Compound  Space group  Functional  Remark  Result
BaRuB  #129  r²SCAN  the magnetic order is undecided  maximum atomic magnetic moment μ_max 0.10 μB; saturation magnetic polarisation Js 0.11 T; unsigned degree of spin polarisation at EF 15 %
GaSiO3  #88  r²SCAN  -  volume per atom 15.7 Å³ per atom